Computed values

In3 Sb2 Sc3 Te4 (space group P$\bar{1}$, #2) was studied in SevenNet-l3i5 (machine-learned potential), where its average volume per atom equals 29.1 Å³ per atom.

Within EAM (force field), Ag1 Cu1 (space group P2$_{1}$/m, #11) is found to have an average volume per atom of 14.5 Å³ per atom.

Pd1 Ta3 (space group Pm$\bar{3}$n, #223) was studied in vdW-DF-cx, where its average volume per atom equals 17.0 Å³ per atom.

Co1 Hf1 Zr2 (space group Cmc2$_{1}$, #36) was studied in SevenNet-l3i5 (machine-learned potential), where its average volume per atom equals 19.7 Å³ per atom.

In2 Ir2 Pd1 Ti3 Zn1 (space group Amm2, #38) was studied in PET-MAD-S 1.6 (machine-learned potential), where its average volume per atom equals 16.5 Å³ per atom.

In4Te3S (space group Fmm2) was studied in DFT-PBEsol, where its average volume per atom equals 29.3 Å³ per atom.

Ti2V4W3 (space group P-3m1) was studied in MACE-MPA-0 (machine-learned potential), where its average volume per atom equals 15.0 Å³ per atom.

Mo5 Nb1 W6 (space group Immm, #71) was studied in DFT-r2SCAN, where its average volume per atom equals 15.9 Å³ per atom.